| Compound | Case | Theory | Remark | Nuclear quadrupole coupling constant C_Q of ⁶⁷Zn [MHz] | η (EFG) |
|---|---|---|---|---|---|
| melt-quenched amorphous InGaZnO$_4$ (quench rate 3 K/ps) | Zn atom (bonded to 4 O; 2.51 Å from the defect) at interstitial H (charge -1; as a hydroxyl; nearest metals Ga at 2.4 Å, Zn at 2.5 Å, Zn at 2.6 Å, In at 2.7 Å and In at 2.8 Å) | r²SCAN | such values missed their lab check; a learned potential made the glass; metals trap two of the electrons, and in HSE06 such forms are almost never as stable as charge +1; includes a lasting rearrangement of the glass | 18.6 | 0.74 |